Relaxed structures from a DFT study of the aqueous cleavage of the Si-O bond of Si(GeH3)3-OH (a cluster model of SiGe) by F⁻; 3 further explicit waters

They can include metastable forms and fragments. Learned potentials proposed many of the starting structures.

The reactants' complex (1 F, 3 Ge, 16 H, 4 O and 1 Si atoms, charge -1, singlet), relaxed in B3LYP-D4 in a continuum of water:
25
pbc="F F F"
Ge 1.973 -0.19 0.059
Si -0.268 -1.044 -0.042
Ge -0.878 -1.883 2.123
Ge -0.334 -2.857 -1.601
O -1.336 0.104 -0.596
F -1.176 2.377 0.437
O 0.667 3.211 -1.199
O -0.353 1.293 -3.004
O -0.281 2.124 2.878
H 2.503 0.187 -1.342
H 2.078 1.063 0.955
H 2.917 -1.265 0.644
H -0.001 -3.104 2.481
H -2.356 -2.336 2.155
H -0.691 -0.841 3.249
H 0.06 -2.388 -3.019
H -1.744 -3.482 -1.683
H 0.652 -3.965 -1.173
H -1.308 1.022 -0.153
H -0.013 2.925 -0.527
H 1.511 2.889 -0.848
H 0.082 2.009 -2.488
H -0.791 0.77 -2.302
H -0.623 2.212 1.948
H -0.291 1.17 3.049

The products' complex (1 F, 3 Ge, 16 H, 4 O and 1 Si atoms, charge -1, singlet), relaxed in B3LYP-D4 in a continuum of water:
25
pbc="F F F"
Ge -1.685 1.757 0.412
Si -0.991 0.518 -1.516
Ge -0.949 -1.864 -1.299
Ge 0.787 1.499 -2.779
O 1.041 0.224 0.026
F -2.317 0.735 -2.536
O 0.825 1.426 3.483
O 1.728 -3.052 1.419
O 0.505 -0.881 2.266
H -2.921 2.62 0.062
H -2.082 0.827 1.577
H -0.578 2.705 0.917
H -1.407 -2.306 0.107
H 0.466 -2.434 -1.535
H -1.9 -2.521 -2.328
H 1.961 0.513 -2.953
H 1.333 2.763 -2.081
H 0.303 1.911 -4.189
H 1.243 -2.228 1.753
H 0.459 2.073 2.862
H 0.685 0.533 3.024
H 1.44 -3.143 0.499
H 0.808 -0.231 0.927
H -0.442 -1.079 2.271
H 1.687 -0.364 -0.39

An intermediate (1 F, 3 Ge, 16 H, 4 O and 1 Si atoms, charge -1, singlet), relaxed in B3LYP-D4 in a continuum of water:
25
pbc="F F F"
Ge 1.036 1.527 0.841
Si -0.665 -0.174 0.8
Ge 1.013 -1.972 1.414
Ge -1.907 -0.523 2.83
O -0.99 -1.082 -0.617
F -1.904 1.017 0.239
O 1.03 1.417 -3.046
O -1.508 2.261 -2.203
O 1.139 -1.231 -2.341
H 1.627 1.63 2.272
H 0.592 2.96 0.445
H 2.233 1.168 -0.074
H 1.83 -1.713 2.723
H 0.417 -3.399 1.66
H 2.14 -2.255 0.363
H -2.916 0.593 3.21
H -2.729 -1.837 2.751
H -0.958 -0.695 4.042
H -1.693 -0.695 -1.162
H 1.124 0.457 -2.821
H 1.082 1.453 -4.013
H -0.616 1.953 -2.483
H -1.652 1.848 -1.328
H 0.372 -1.252 -1.718
H 1.901 -1.455 -1.784
